Calculated properties

When the reaction MoI4(g) + 3/2 Si2H6(g) → MoSi2(s) + SiI4(g) + 9/2 H2(g) is calculated with optB88-vdW//rev-vdW-DF2 (remark: this method missed its lab check, putting depositions too far uphill), the electronic reaction energy is -3.04 eV, the reaction free energy with each gas at 1 bar (200 °C) is -4.34 eV, the reaction free energy with each gas at 1 bar (300 °C) is -4.58 eV and the reaction free energy with each gas at 1 bar (400 °C) is -4.82 eV.

When the reaction 31 NiCp2(g) + 6 Si2Cl6(g) + 49 H2(g) → Ni31Si12(s) + 62 CpH(g) + 36 HCl(g) is calculated with RPBE//rev-vdW-DF2 (remark: this method missed its lab check, putting depositions too far uphill), the electronic reaction energy is -25.35 eV, the reaction free energy with each gas at 1 bar (200 °C) is -33.87 eV, the reaction free energy with each gas at 1 bar (300 °C) is -36.50 eV and the reaction free energy with each gas at 1 bar (400 °C) is -38.84 eV.

We ran optB88-vdW//rev-vdW-DF2 on the overall ALD reaction Ru(PF3)5(g) + 5 (CH3)2NNH2(g) → Ru(s) + 10 HCN(g) + 5 PH3(g) + 15 HF(g) (remark: this method missed its lab check, putting depositions too far uphill) and found that its electronic reaction energy is 24.10 eV, its reaction free energy with each gas at 1 bar (200 °C) is 3.67 eV, its reaction free energy with each gas at 1 bar (300 °C) is 0.01 eV and its reaction free energy with each gas at 1 bar (400 °C) is -3.66 eV.

We ran r²SCAN+rVV10//rev-vdW-DF2 on the reaction Rh(CH2CHCH2)(CO)2(g) + 1/2 H2(g) → Rh(s) + CH3CHCH2(g) + 2 CO(g) (remark: this method missed its lab check, putting depositions too far uphill) and found that its electronic reaction energy is 0.69 eV, its reaction free energy with each gas at 1 bar (200 °C) is -0.37 eV, its reaction free energy with each gas at 1 bar (300 °C) is -0.59 eV and its reaction free energy with each gas at 1 bar (400 °C) is -0.81 eV.

When the Ir deposition reaction IrH(PF3)4 (g) + 1/2 CH3OH (g) → Ir (s) + 4 PF3 (g) + 1/2 CH4 (g) + 1/2 H2O (g) is calculated with optB88-vdW//rev-vdW-DF2 (remark: this method missed its lab check, putting depositions too far uphill), the electronic reaction energy is 1.41 eV, the reaction free energy with each gas at 1 bar (200 °C) is -1.43 eV, the reaction free energy with each gas at 1 bar (300 °C) is -1.97 eV and the reaction free energy with each gas at 1 bar (400 °C) is -2.50 eV.

When the reaction 2 MoOF4(g) + 2 NH3(g) → Mo(s) + MoO2F2(g) + N2(g) + 6 HF(g) is calculated with rev-vdW-DF2 (remark: this method missed its lab check, putting depositions too far uphill), the electronic reaction energy is 3.77 eV, the reaction free energy with each gas at 1 bar (200 °C) is 0.90 eV, the reaction free energy with each gas at 1 bar (300 °C) is 0.35 eV and the reaction free energy with each gas at 1 bar (400 °C) is -0.20 eV.

When the reaction W((CH3)3CN)2(N(CH3)2)2(g) + 2 SiH4(g) → WSi2(s) + 2 CH3C(CH2)CH3(g) + 2 CH3NCH2(g) + 3 H2(g) + 2 NH3(g) is calculated with r²SCAN+rVV10//rev-vdW-DF2 (remark: this method missed its lab check, putting depositions too far uphill), the electronic reaction energy is 1.43 eV, the reaction free energy with each gas at 1 bar (200 °C) is -2.90 eV, the reaction free energy with each gas at 1 bar (300 °C) is -3.75 eV and the reaction free energy with each gas at 1 bar (400 °C) is -4.60 eV.

We ran r²SCAN+rVV10//rev-vdW-DF2 on the reaction Ti(N(CH3)2)2Cl2(g) + 2 SiH3CH3(g) → TiSi2(s) + 2 CH3NCH2(g) + 2 H2(g) + 2 CH4(g) + 2 HCl(g) (remark: this method missed its lab check, putting depositions too far uphill) and found that its electronic reaction energy is 4.12 eV, its reaction free energy with each gas at 1 bar (200 °C) is 0.95 eV, its reaction free energy with each gas at 1 bar (300 °C) is 0.36 eV and its reaction free energy with each gas at 1 bar (400 °C) is -0.24 eV.

We ran optB88-vdW//rev-vdW-DF2 on the reaction CoCp2(g) + AlH(CH3)2(g) → CoAl(s) + 4 CH3CCH(g) + 1/2 H2(g) (remark: this method missed its lab check, putting depositions too far uphill) and found that its electronic reaction energy is 3.88 eV, its reaction free energy with each gas at 1 bar (200 °C) is 1.87 eV, its reaction free energy with each gas at 1 bar (300 °C) is 1.48 eV and its reaction free energy with each gas at 1 bar (400 °C) is 1.09 eV.

When the reaction 15/4 Cu(s) + SiH4(g) → 1/4 Cu15Si4(s) + 2 H2(g) is calculated with r²SCAN+rVV10//rev-vdW-DF2 (remark: not checked against measurements), the electronic reaction energy is -0.60 eV, the reaction free energy with each gas at 1 bar (200 °C) is -1.19 eV, the reaction free energy with each gas at 1 bar (300 °C) is -1.30 eV and the reaction free energy with each gas at 1 bar (400 °C) is -1.42 eV.

When Ni2Si deposition via 2 Ni(CO)4(g) + 3 SiH2Cl2(g) → Ni2Si(s) + 2 SiHCl3(g) + 8 CO(g) + 2 H2(g) is calculated with rev-vdW-DF2 (remark: this method missed its lab check, putting depositions too far uphill), the electronic reaction energy is 3.80 eV, the reaction free energy with each gas at 1 bar (200 °C) is -0.94 eV, the reaction free energy with each gas at 1 bar (300 °C) is -1.83 eV and the reaction free energy with each gas at 1 bar (400 °C) is -2.71 eV.

When the reaction 3 Ir(acac)3(g) + 5 SiH4(g) → Ir3Si5(s) + 9/2 CH3CHCH2(g) + 9 CH2CO(g) + 9/2 C2H4(g) + 9/2 CO2(g) + 10 H2(g) (acac: acetylacetonate) is calculated with optB88-vdW//rev-vdW-DF2 (remark: this method missed its lab check, putting depositions too far uphill), the electronic reaction energy is 10.26 eV, the reaction free energy with each gas at 1 bar (200 °C) is -9.91 eV, the reaction free energy with each gas at 1 bar (300 °C) is -13.66 eV and the reaction free energy with each gas at 1 bar (400 °C) is -17.41 eV.

When the reaction NbCp(CO)4(g) + Si2H6(g) → NbSi2(s) + 5/3 CH3CCH(g) + 4 CO(g) + 13/6 H2(g) is calculated with optB88-vdW//rev-vdW-DF2 (remark: this method missed its lab check, putting depositions too far uphill), the electronic reaction energy is 4.27 eV, the reaction free energy with each gas at 1 bar (200 °C) is 0.13 eV, the reaction free energy with each gas at 1 bar (300 °C) is -0.67 eV and the reaction free energy with each gas at 1 bar (400 °C) is -1.46 eV.

When the reaction Ni(acac)2(g) + 2 SiH2I2(g) → NiSi2(s) + 3 C2H2(g) + 4 CO(g) + 4 H2(g) + 4 HI(g) (acac: acetylacetonate) is calculated with optB88-vdW//rev-vdW-DF2 (remark: this method missed its lab check, putting depositions too far uphill), the electronic reaction energy is 14.65 eV, the reaction free energy with each gas at 1 bar (200 °C) is 4.94 eV, the reaction free energy with each gas at 1 bar (300 °C) is 3.25 eV and the reaction free energy with each gas at 1 bar (400 °C) is 1.54 eV.

We ran RPBE//rev-vdW-DF2 on the reaction Pt(CH3)2(cod)(g) + SiH3CH3(g) → PtSi(s) + 11/2 C2H2(g) + 13/2 H2(g) (cod: 1,5-cyclooctadiene) (remark: this method missed its lab check, putting depositions too far uphill) and found that its electronic reaction energy is 12.09 eV, its reaction free energy with each gas at 1 bar (200 °C) is 3.74 eV, its reaction free energy with each gas at 1 bar (300 °C) is 2.31 eV and its reaction free energy with each gas at 1 bar (400 °C) is 0.87 eV.

When the reaction Ta(N(CH3)2)5(g) + 2 SiHCl3(g) → TaSi2(s) + 5 HCN(g) + 1/2 H2(g) + 5 CH4(g) + 6 HCl(g) is calculated with optB88-vdW//rev-vdW-DF2 (remark: this method missed its lab check, putting depositions too far uphill), the electronic reaction energy is 11.06 eV, the reaction free energy with each gas at 1 bar (200 °C) is 0.39 eV, the reaction free energy with each gas at 1 bar (300 °C) is -1.56 eV and the reaction free energy with each gas at 1 bar (400 °C) is -3.50 eV.